{"formula": "Cr2Fe5Pd3", "sg": "P2/m", "case": "strained +2.25% in shear between [001] and [010]", "xc": "CHGNet 0.3.0 (machine-learned potential)", "strain energy Es [meV atom⁻¹]": 0.385, "tangential stress [GPa]": 0.465}
{"formula": "Mo4W5", "sg": "C2/m", "case": "ε_biax = -2% in the (001) plane", "xc": "EAM (force field)", "strain energy Es [meV atom⁻¹]": 21.27, "average of the two in-plane principal stresses (tension taken as positive) [GPa]": -10.89}
{"formula": "Sn2Ge3SSe4", "sg": "R3m", "case": "ε_biax = +2.4% in the (10-10) plane", "xc": "PBEsol", "strain energy Es [meV atom⁻¹]": 6.146, "average of the two in-plane principal stresses (tension taken as positive) [GPa]": 1.764}
{"formula": "TaMo8", "sg": "I4/mmm", "case": "+1.5% biaxial (100) strain at constant perpendicular cell length", "xc": "EAM (force field)", "strain energy Es [meV atom⁻¹]": 12.74, "average of the two in-plane principal stresses (tension taken as positive) [GPa]": 8.282}